Calculated properties

SG4 predicts that Nb2Ti2CN2 in Imm2 has a formation energy of -1.20 eV/atom.
rev-vdW-DF2 gives trigonal Hf3TeSe5 in P31m a formation energy of -1.33 eV/atom.
PBEsol gives monoclinic HfNbV2C4 in P2/m a formation energy of -0.61 eV/atom.
r2SCAN gives rhombohedral Sn2AlTaO6 in R-3 a formation energy of -2.31 eV/atom.
r2SCAN predicts that trigonal ScHfNbO6 in P-31c has a formation energy of -3.39 eV/atom.
PBEsol gives trigonal CdHgZn6S8 in P3m1 a formation energy of -0.70 eV/atom.
rVV10 gives trigonal Ge3S4Se2 in P3m1 a formation energy of -0.21 eV/atom.
HSE06 gives tetragonal ordered IrGa0.75Al0.25 in P4/mmm a formation energy of -0.72 eV/atom.
LDA gives Li2H6S3O in Cm (remark: doubtful: it includes the strain energy of another functional's geometry) a formation energy of -0.74 eV/atom.
TM predicts that tetragonal Zr2AuCd in P4mm has a formation energy of -0.30 eV/atom.
LDA predicts that tetragonal Pb4CGe3 in P-4m2 (remark: doubtful: it includes the strain energy of another functional's geometry) has a formation energy of 0.68 eV/atom.
r2SCAN predicts that tetragonal LaPt2Zn2 in P4/mmm has a formation energy of -0.89 eV/atom.
HSE06 predicts that cubic FrKTiCl6 in F-43m has a formation energy of -1.95 eV/atom.
SevenNet-0 (machine-learned potential) gives orthorhombic AlCoIrNi in Pmmm (remark: doubtful: it relaxed to a cell whose proportions differ from the given one's by over 8%) a formation energy of -0.34 eV/atom.
HSE06 predicts that tetragonal Ti5W3 in P4/mmm has a formation energy of 0.11 eV/atom.
optB88-vdW predicts that monoclinic RhCu2Ag2 in C2/m has a formation energy of 0.17 eV/atom.